First-principles data

CH3NCH2 on the Ni/Si-terminated NiSi(010) surface (b < a < c setting) | optB88-vdW//rev-vdW-DF2 (remark: the same calculation in rev-vdW-DF2 missed its lab check) | energy of adsorption (negative = exothermic) -2.42 eV | E_form (ref. CH4(g), NH3(g), H2(g)) 0.63 eV